| Formula | Symmetry | Case | Functional | Compression modulus [GPa] |
|---|---|---|---|---|
| monoclinic ordered InAs<sub>0.25</sub>Sb<sub>0.75</sub> | Pc, No. 7 | - | PET-OMat-S (machine-learned potential) | 38 |
| monoclinic ordered Hf<sub>0.5</sub>Ti<sub>0.5</sub>GeO<sub>4</sub> | C2/m, No. 12 | keeping the HfSnGe<sub>2</sub>O<sub>8</sub> lattice | PBEsol | 184 |